Computed values

| Formula | Space group | Case | Functional | off-diagonal fraction κOD/κL at 300 K (phonon Boltzmann transport, MLFF) [%] | Relative contribution of four-phonon processes to the scattering of heat-carrying modes at 300 K, from the Boltzmann transport equation with a machine-learned potential [%] | MFP below which phonons contribute 50% of κ_lat at 300 K (ML potential, BTE) [nm] |
|---|---|---|---|---|---|---|
| NaAg2BiO4 | P2/c | temperature: 300 | Boltzmann equation in PET-MAD, on a structure that the potential relaxed and DFT didn't | 27 | 15 | 3.7 |
| Dy4Ge3S12 | R3c | temperature: 300 | Boltzmann equation in PET-OMat, on a structure that the potential relaxed and DFT didn't | 55 | 14 | 2.3 |
| BaLuCuS3 | Cmcm | temperature: 300 | Boltzmann equation in PET-MAD, on a structure that the potential relaxed and DFT didn't | 4 | 12 | 22.9 |
| NaAg(IO3)2 | P2_1/c | temperature: 300 | Boltzmann equation in PET-MAD, on a structure that the potential relaxed and DFT didn't | 40 | 20 | 2.2 |
| KTlSe2 | I4/mcm | temperature: 300 | Boltzmann equation in PET-MAD, on a structure that the potential relaxed and DFT didn't | 5 | 14 | 21.8 |
| SrCuO2F | Cmme | temperature: 300 | Boltzmann equation in PET-MAD, on a structure that the potential relaxed and DFT didn't | 4 | 9 | 21.4 |
| AlGeF7 | Imma | temperature: 300 | Boltzmann equation in PET-MAD, on a structure that the potential relaxed and DFT didn't | 14 | 18 | 8.0 |
| La(CN2)F | Cmcm | temperature: 300 | Boltzmann equation in PET-MAD, on a structure that the potential relaxed and DFT didn't | 13 | 13 | 9.5 |
| LuCo3O6 | Cmcm | temperature: 300 | Boltzmann equation in PET-MAD, on a structure that the potential relaxed and DFT didn't | 1 | 3 | 36.5 |
| SrRh2O4 | P2_1/m | temperature: 300 | Boltzmann equation in PET-MAD, on a structure that the potential relaxed and DFT didn't | 2 | 4 | 34.4 |
| lead selenate | I4_1/a | temperature: 300 | Boltzmann equation in PET-MAD, on a structure that the potential relaxed and DFT didn't | 17 | 12 | 6.2 |
| CaZnAsF | R-3m | temperature: 300 | Boltzmann equation in PET-MAD, on a structure that the potential relaxed and DFT didn't | 8 | 8 | 21.7 |